Calculated properties

We ran hybrid DFT (HSE06) on a neutral Ti-on-Nb antisite in Ti2NbAl3 in Cmmm (36-atom cell, from the pure elements) (remark: doubtful: it includes the strain energy of another functional's geometry) and found that its E_f is -0.06 eV. When V2TiN(100) in P4/nmm (film 7.5 angstroms in thickness) is calculated with DFT (r2SCAN), the WF is 3.50 eV. We ran DD-RSH-CAM on neutral Mn on the Cl site (site 2 of 2) in MnPbNa2Cl6 in R3 (30-atom supercell) and found that its calculated widest band gap in the vicinity of the Fermi level is 2.116 eV, its calculated HOMO-LUMO energy gap ΔEHL is 2.031 eV, its total magnetization of the cell is 19 Bohr magnetons and its max. atomic spin moment ms is 4.686 Bohr magnetons. When Sr substituting for La in La2Sn2O7 in Fd-3m (1 in 8) is calculated with HISS (remark: doubtful), the total magnetization of the cell is 1 Bohr magnetons. We ran DFT (PBEsol) on a neutral O interstitial in IrCo6Ni in P-6m2 (24-atom cell) and found that its DOS within ~0.4 eV of EF is 1.085 states/eV per atom, its spin polarization near EF is -19.75 %, its total magnetization of the cell is 30.44 Bohr magnetons and its max. atomic spin moment ms is 1.658 Bohr magnetons. When Ni5Fe4Mn(110) in P4/m (film 15.6 angstroms in thickness) is calculated with DFT (PBEsol), the total magnetic moment per atom is 1.63 μB/atom. We ran PET-OMat-S (machine-learned potential) on Au2K8TeCl5 in Fmm2 (two solute atoms near each other) and found that its pair interaction energy E_int (negative values indicate attraction) is -0.586 eV. We ran HISS on MgPt2In in I4/mmm and found that its DOS within ~0.2 eV of EF is 0.180 states/eV per atom and its ⟨vF⟩ is 13.39 10⁵ m/s.